First-principles data

Crystal; Case; Method; Remark; Result
Si on C's site near the interface of SiO2 on the polar faces of 4H-SiC (model 3); 3.0 Å into the 4H-SiC from interface 2, the C face, (000-1), of 4H-SiC against SiO2, at a site bonded to 4 Si; HISS; "one site in one model; the same calculation in HSE06 missed its lab check"; "defect effective U parameter centered on charge state +1 0.67 eV; defect effective U parameter centered on charge state 0 2.93 eV"
In vacancy near the interface of pseudomorphic In₀.₅Ga₀.₅As on InP(001); 6.7-Å depth into InP relative to interface 1, bonded to 4 P atoms; TASK; "one site in one model; the defect moves or rebonds away from this site; the same calculation in HSE06 missed its lab check"; "defect effective U parameter centered on charge state +2 -0.63 eV; defect effective U parameter centered on charge state +1 1.33 eV"
interstitial O₂ molecule in amorphous In-Ga-Zn oxide (In:Ga:Zn = 3:1:1); mean over sites beside voids; DD-PBE0; "a learned potential made the glass; not checked against measurements, and a related check on crystals missed"; correlation energy U 0.22 eV
O interstitial close to the Si(001)/HfSiO₄ interface; 0.8 Å into the Si from interface 2, the lower (001) face of Si against HfSiO4, bonded to 2 Si at charge 0, bonded to 1 Hf + 1 Si at charge -2; HSE06; "one site in one model; includes a wider rearrangement of the stack; the defect moves or rebonds away from this site; its depth differs with its charge; this method missed its lab check"; defect effective U parameter centered on charge state -1 -2.58 eV
B interstitial close to the Si(001)/Si₄O₅N₂ interface; 0.5 Å into the amorphous Si4O5N2 from interface 2, bonded to 1 O + 2 Si at charge +1, bonded to 1 N + 1 O + 1 Si at charge -1; r2SCAN; "one site in one model; its depth differs with its charge; the same calculation in HSE06 missed its lab check"; defect effective U parameter centered on charge state +1 3.10 eV
N on O's site near the interface of amorphous Al2O3 on amorphous InGaZn4O7; 1.0 Å into the amorphous InGaZn4O7 from interface 1, at a site bonded to 1 Al + 2 Ga + 1 Zn; HSE06; "one site in one model; includes a wider rearrangement of the stack; not converged with the cell's size; this method missed its lab check"; defect effective U parameter centered on charge state +3 0.20 eV
H_i near the Al₂O₃/Al₀.₂₅Ga₀.₇₅N(0001) interface; interface 2: amorphous Al₂O₃ on the (0001̄) N-terminated face of Al₀.₂₅Ga₀.₇₅N, site 2.1 Å into the Al₂O₃, bonded to 1 O at q = +1, to 2 Al at q = -1; HSE06; "one site in one model; its depth differs with its charge; this method missed its lab check"; defect effective U parameter centered on charge state 0 -3.08 eV
Al vacancy near the SiO₂/polar-Al₀.₂₅Ga₀.₇₅N interfaces; IF 1, metal-face (0001) Al₀.₂₅Ga₀.₇₅N against SiO₂, depth 5.8 Å in Al₀.₂₅Ga₀.₇₅N, NN: 4 N; HSE06; "one site in one model; the defect moves or rebonds away from this site; not converged with the cell's size; an unsure charge correction; a broken-symmetry spin state; this method missed its lab check"; defect effective U parameter centered on charge state +2 0.11 eV
interstitial O atom in the vicinity of the a-HfO₂/a-In₂O₃ interface; 2.9 Å past interface 2 into the amorphous In₂O₃, for q = +1 bound to 1 Hf + 2 In, for q = -2 bound to 4 In; r2SCAN; "one site in one model; the defect moves or rebonds away from this site; a charge may be bound only by the small cell; its depth differs with its charge; the same calculation in HSE06 missed its lab check"; defect effective U parameter centered on charge state 0 1.31 eV
interstitial O near the interfaces of Hf₀.₅Zr₀.₅O₂ on an interfacial SiO₂ layer on Si(001); 0.1 Å deep on the Si side of interface 4, lower Si(001)/SiO₂, 2 Si bonds at q = 0, 2 Si bonds at q = -2; HISS; "one site in one model; the defect moves or rebonds away from this site; not converged with the cell's size; its depth differs with its charge; the same calculation in HSE06 missed its lab check"; defect effective U parameter centered on charge state -1 -0.29 eV
interstitial H near the interface of amorphous Al2O3 on SnO(001); 0.0 Å into SnO from interface 1, charge +1 configuration bonded to 1 O, charge -1 configuration bonded to 1 Sn; r²SCAN+rVV10; "one site in one model; includes a wider rearrangement of the stack; the H stays a proton, with its electrons on the stack's own atoms; the same calculation in HSE06 missed its lab check"; defect effective U parameter centered on charge state 0 -0.50 eV
self-trapped holes (a peroxide at charge +2) in amorphous Ga-Zn oxide (Ga:Zn = 1:5); on atoms within a few Å of an O site at the top of the valence band, originally bonded to Ga at 1.89 Å, Zn at 2.02 Å, Zn at 2.08 Å, Zn at 2.16 Å; DD-PBE0; "a learned potential made the glass; not checked against measurements, and a related check on crystals missed; a single hole may be bound too weakly; one site in one model; includes a lasting rearrangement of the glass; a lower form of another sort isn't counted"; correlation energy U -1.85 eV
Zn on Al's site near the interface of amorphous Al2O3 on amorphous InGaZnO4; 2.0 Å into the amorphous Al2O3 from interface 2, at a site bonded to 4 O; HISS; "one site in one model; involves a charge at which the stack's own anions bond to each other; not converged with the cell's size; the same calculation in HSE06 missed its lab check"; defect effective U parameter centered on charge state 0 -0.17 eV
N_O point defect close to the interface of amorphous HfO₂ on amorphous InGaZn₄O₇; 2.9 Å deep in the a-InGaZn₄O₇ layer measured from interface 2, bonded to 1 Ga and 3 Zn; r2SCAN; "one site in one model; includes a wider rearrangement of the stack; not converged with the cell's size; its depth differs with its charge; the same calculation in HSE06 missed its lab check"; "defect effective U parameter centered on charge state +4 1.02 eV; defect effective U parameter centered on charge state +3 0.25 eV; defect effective U parameter centered on charge state +2 -0.33 eV; defect effective U parameter centered on charge state +1 0.18 eV; defect effective U parameter centered on charge state 0 -0.28 eV"
interstitial O atom in the vicinity of the a-Al₂O₃/a-SiO₂ interface; 5.5 Å deep in the amorphous Al₂O₃ measured from interface #2, number of bonds: 1 to O for charge +2 e, 2 to Al for charge -2 e; HISS; "one site in one model; includes a wider rearrangement of the stack; the defect moves or rebonds away from this site; not converged with the cell's size; its depth differs with its charge; the same calculation in HSE06 missed its lab check"; "defect effective U parameter centered on charge state 0 1.23 eV; defect effective U parameter centered on charge state -1 -0.97 eV"
near-interface indium dangling bond (backed by two arsenic atoms and one oxygen atom) in a stack of HfO₂ on indium-terminated InAs(001); 0.2 Å into the InAs from interface 1, its upper cation-terminated (001) face against HfO₂; r2SCAN; "one site in one model; the same calculation in HSE06 failed its lab check on Si and SiC"; defect effective U parameter centered on charge state 0 0.04 eV
interstitial O atom in the vicinity of the a-Al₂O₃/a-In₃GaZn₂O₈ interface; 5.6 Å deep in the a-Al₂O₃ layer measured from interface 1, with bonds to 1 Al and 1 O when charged 0, and to 3 Al when charged -2; HSE06; "one site in one model; the defect moves or rebonds away from this site; its depth differs with its charge; this method missed its lab check"; defect effective U parameter centered on charge state -1 -0.26 eV
vacant indium site near the boundary between the Al₂O₃ overlayer and arsenic-terminated In₀.₅Ga₀.₅As(001); interface 2 (lower, As-terminated In₀.₅Ga₀.₅As (001) vs Al₂O₃), 2.3 Å into In₀.₅Ga₀.₅As, site with 4 As bonds; TASK; "one site in one model; the defect moves or rebonds away from this site; the same calculation in HSE06 missed its lab check"; defect effective U parameter centered on charge state 0 0.16 eV
near-interface O vacancy in HfO₂/GaAs(110); 0.0 Å from interface 1 toward the GaAs bulk, top (110) GaAs/HfO₂ boundary, bonds to 1 Ga + 1 Hf; HSE06; "one site in one model; this method missed its lab check"; "defect effective U parameter centered on charge state +1 -0.17 eV; defect effective U parameter centered on charge state 0 1.37 eV; defect effective U parameter centered on charge state -1 -0.01 eV"
interstitial C atom in the vicinity of the a-HfO₂/a-In₃GaZn₂O₈ interface; 0.9 Å into the amorphous In3GaZn2O8 from interface 2, bonded to 3 O at charge +4, bonded to 1 In + 2 O at charge +2; HISS; "one site in one model; includes a wider rearrangement of the stack; not converged with the cell's size; its depth differs with its charge; the same calculation in HSE06 missed its lab check"; defect effective U parameter centered on charge state +3 -2.50 eV
near-interface O vacancy in HfO₂/GaN(0001); interface 2 between GaN (N face, (0001̄)) and amorphous HfO₂, 2.1 Å into the HfO₂, 3 Hf nearest neighbours; HISS; "one site in one model; a lower structure may be missing; the same calculation in HSE06 missed its lab check"; defect effective U parameter centered on charge state +1 0.37 eV
missing oxygen atom near the interface of o-Hf₀.₅Zr₀.₅O₂(100) on a-Al₂O₃; site 3.3 Å inside orthorhombic Hf₀.₅Zr₀.₅O₂, counted from interface 1, coordinated to 1 Hf and 2 Zr; HISS; "one site in one model; the same calculation in HSE06 missed its lab check"; "defect effective U parameter centered on charge state +1 0.52 eV; defect effective U parameter centered on charge state 0 1.01 eV; defect effective U parameter centered on charge state -1 -0.05 eV"
Ga-site vacancy close to the interface of SiO₂ on the polar GaN faces; 1.2 Å inside GaN from its N-polar (0001̄) interface with SiO₂ (interface 2), bonded to 4 N; HSE06; "one site in one model; the defect moves or rebonds away from this site; includes a wider rearrangement of the stack; not converged with the cell's size; this method missed its lab check"; "defect effective U parameter centered on charge state 0 1.06 eV; defect effective U parameter centered on charge state -1 -0.85 eV"
Ge vacancy near the interface of HfO₂/SiO₂ on Si₀.₇₅Ge₀.₂₅(001) strained in-plane to Si; 7.3 Å into the Si₀.₇₅Ge₀.₂₅ from interface 4, the lower (001) face of Si₀.₇₅Ge₀.₂₅ against SiO₂, site bonded to 1 Ge + 3 Si; HISS; "one site in one model; the defect moves or rebonds away from this site; not converged with the cell's size; the same calculation in HSE06 missed its lab check"; defect effective U parameter centered on charge state -1 0.50 eV
interstitial Si atom in the vicinity of the SiO₂/Si₃N₄ interface; 2.4 Å into amorphous Si₃N₄ from interface 1, bonded to 2 N + 1 O + 1 Si at charge +2 and to 2 N + 1 Si at charge -2; HISS; "one site in one model; includes a wider rearrangement of the stack; the defect moves or rebonds away from this site; its depth differs with its charge; the same calculation in HSE06 missed its lab check"; "defect effective U parameter centered on charge state 0 1.84 eV; defect effective U parameter centered on charge state -1 0.02 eV"
interstitial H atom close to the interface of amorphous Al₂O₃ with single-layer MoS₂; depth 0.4 Å in 1L-MoS₂ (from interface 1), 1 O neighbours at q = +1, 1 S neighbours at q = -1; r²SCAN+rVV10; "one site in one model; includes a wider rearrangement of the stack; its depth differs with its charge; the same calculation in HSE06 missed its lab check"; defect effective U parameter centered on charge state 0 -2.01 eV
interstitial O₂ molecule in a-InGaO with In:Ga = 1:5; adjacent to a void, where the charge 0 state is a triplet O₂ molecule with no metal bound to either O; DD-PBE0; "a learned potential made the glass; not checked against measurements, and a related check on crystals missed; one site in one model"; correlation energy U 0.56 eV
La on Hf's site near the interface of monoclinic HfO2(001) on amorphous SiO2; distance from interface 2 into m-HfO₂: 0.9 Å, site bonded to 7 oxygen atoms; HSE06; "one site in one model; involves a charge at which the stack's own anions bond to each other; this method missed its lab check"; defect effective U parameter centered on charge state 0 -0.05 eV
nitrogen substituting for oxygen in amorphous InGaZnO₄; substituting an O whose pristine bonds were Ga 1.92 Å, Zn 2.00 Å, Ga 2.11 Å, In 2.25 Å; HSE06 (relaxed in HSE06); "a learned potential made the glass; not checked against measurements, and a related check on crystals missed; one site in one model; includes a lasting rearrangement of the glass"; correlation energy U -0.67 eV
O_i near the Al₂SiO₅/GaN(0001) interface; 1.3 Å into amorphous Al₂SiO₅ from interface 2 (N face, (0001̄), of GaN against Al₂SiO₅), bonded to 2 Al + 1 Si at charge +2 and to 3 Al at charge -2; r2SCAN; "one site in one model; includes a wider rearrangement of the stack; the defect moves or rebonds away from this site; its depth differs with its charge; the same calculation in HSE06 missed its lab check"; defect effective U parameter centered on charge state -1 -1.69 eV
N_O point defect close to the interface of amorphous SiO₂ on amorphous InGaZnO₄; z = 6.5 Å into a-InGaZnO₄ (z = 0 at interface 1), bonding neighbors: 1 Ga, 1 In, 1 Zn; r2SCAN; "one site in one model; includes a wider rearrangement of the stack; its depth differs with its charge; the same calculation in HSE06 missed its lab check"; "defect effective U parameter centered on charge state +1 -0.44 eV; defect effective U parameter centered on charge state 0 -0.11 eV"
interstitial H near the interface of amorphous HfO2 on monolayer WSe2; 5.6 Å into the amorphous HfO2 from interface 2, bonded to 1 O at charge +1, bonded to 3 Hf at charge -1; r²SCAN+rVV10; "one site in one model; the same calculation in HSE06 missed its lab check"; defect effective U parameter centered on charge state 0 -3.43 eV